According to r²SCAN, a substitutional C impurity at the O site next to a substitutional S impurity at the O site (CO–SO) in monoclinic hafnia (space group #14) (charge -2, on the O site with 4 Hf at 2.14 to 2.25 Å and the O site with 3 Hf at 2.04 to 2.14 Å, atom: C with 4 Hf at 2.09 to 2.17 Å and 2 O at 2.61 to 2.69 Å, part of the defect) has a net Bader charge on C in the ground state of -1.82 e.

At the optB86b-vdW on r²SCAN geometries level, Mo migration by the vacancy mechanism in Ru (space group P63/mmc) (on Ru's site, paired with a vacancy of Ru) (remark: the same calculation in r2SCAN missed its lab check on differences between solutes) shows an activation energy of diffusion with equilibrium vacancies of 5.18 eV and a Q at fixed vacancy concentration of 2.25 eV.